Computed values

## Sc8P3S4O (space group R-3m), B_S defect (site 1 of 2), 1-in-8 replacement
r²SCAN results
cell parameter a: 7.340 Å
c lattice constant: 18.32 Å
average distance from the dopant site to its 6 nearest neighbors: 2.352 Å
atomic volume change ΔΩ/Ω0: 2.749 %

## M'-gadolinium tantalate, Sn_Ta defect, 1-in-4 replacement
vdW-DF2 results
remark: doubtful: it includes the strain energy of another functional's geometry
energy of substitution: 7.45 eV